MS2 predicts that monoclinic LaAuS<sub>2</sub> (#7) has a calculated direct band gap of 2.074 eV. DFT-r2SCAN predicts that Sc5SbBi4 (I4/m) has a heat of formation of -0.9 eV atom⁻¹. vdW-DF3-opt2 predicts that monoclinic Li<sub>2</sub>GeSe<sub>3</sub> (#8) has a heat of formation of -0.7 eV atom⁻¹. SevenNet-0 (machine-learned potential) predicts that tetragonal Zn<sub>2</sub>PbSe<sub>4</sub> (#121) (in the Zn<sub>2</sub>SnSe<sub>4</sub> lattice) has an incompressibility of 33 GPa. DFT-PBEsol gives Pb3SSeTe (P3m1) a calculated VBM–CBM gap of 0.3 eV. DFT-PBEsol gives YSc7N8 (R-3m) a heat of formation of -2.0 eV atom⁻¹. r²SCAN+D3(BJ) gives monoclinic TaPtS<sub>2</sub>Se<sub>2</sub> (#10) an a-axis length of 5.793 Å, a unit-cell edge length b of 3.579 Å, a c lattice constant of 6.097 Å, a calculated density of 7.856 g/cm^3, an avg. NN distance r<sub>NN</sub> of 2.467 Å and an angle β between the conventional lattice vectors a and c of 90.47 degrees. DFT-r2SCAN gives Ga5N3O3 (Pmm2) a calculated density of 5.336 g/cm^3, an avg. NN distance r<sub>NN</sub> of 1.872 Å, an a-axis length of 3.170 Å, a unit-cell edge length b of 9.563 Å, a c lattice constant of 4.503 Å and a mean distance between the gallium site and the 4 closest atoms of 1.915 Å. DFT-HSE06 gives tetragonal Al<sub>2</sub>Y<sub>3</sub> (#123) (under 6 GPa pressure) a calculated VBM–CBM gap of 0.0 eV. DFT-r2SCAN predicts that triclinic W<sub>6</sub>Mo<sub>3</sub>Cr<sub>3</sub>C<sub>7</sub>N<sub>5</sub> (#1) ((001)-plane biaxial strain: +0.5%) has a calculated VBM–CBM gap of 0.0 eV. BEEF-vdW gives OsCl4 (Cmmm) (-1% biaxial strain in the (001) plane) a magnetization M of 0.0 μ_B/atom. DFT-HSE06 predicts that Rb2Li2ZrS4 (P1) has a calculated VBM–CBM gap of 1.7 eV.